formula & case & method & remark & log10 of the reaction probability per collision from the gas (300 °C, if the layer doesn't block it) \\
\hline
reaction chd* → cyclo[CH2CHCHCHCHCH]* + H* on Ru(0001) precovered with 1.9 (EtCp) per nm² & 1.59 nm² cell, chd: 1,3-cyclohexadiene & harmonic transition-state theory on r2SCAN+rVV10//rev-vdW-DF2 & the same calculation in rev-vdW-DF2 missed its lab check on clean surfaces' barriers; any barrier to entering the layer is left out; may be too fast, as any rise to the separated fragments isn't counted & 0.0 \\
bond-breaking step N2H4* → NH2NH* + H* on chlorine-precovered rhodium (111), 4.0 Cl nm⁻² & cell cross-section 1.01 nm^2 & harmonic transition-state theory on optB88-vdW//rev-vdW-DF2 & the same calculation in rev-vdW-DF2 missed its lab check on clean surfaces' barriers; any barrier to entering the layer is left out & 0.0 \\
bond-breaking step MoOCl4* → MoCl4* + O* on hydrogen-precovered molybdenum (110), 10.7 H nm⁻² & cell cross-section 1.12 nm^2 & harmonic transition-state theory on optB88-vdW//rev-vdW-DF2 & the same calculation in rev-vdW-DF2 missed its lab check on clean surfaces' barriers; the layer rearranges into a higher form than its reference, and a lower one may exist; no saddle, as the path falls straight to the products; may be too fast, as any rise to the separated fragments isn't counted & 0.0 \\
the reaction Cu(acac)2* → Cu(CH3C(O)CHC(CH2)O)(acac)* + H* on Al-terminated θ-CuAl2(001) precovered with 2.7 CH3CH(CH2)CH3 per nm² & 1.83 nm² cell, acac: acetylacetonate & harmonic transition-state theory on RPBE//rev-vdW-DF2 & the surface itself rearranges; the search may have missed a lower arrangement of the layer; may be too fast, as any rise to the separated fragments isn't counted & -18.7 \\
bond-breaking step CH3OH* → CH2OH* + H* on fluorine-precovered iridium (111), 3.9 F nm⁻² & cell cross-section 1.03 nm^2 & harmonic transition-state theory on r2SCAN+rVV10//rev-vdW-DF2 & the same calculation in rev-vdW-DF2 missed its lab check on clean surfaces' barriers; any barrier to entering the layer is left out & 0.0 \\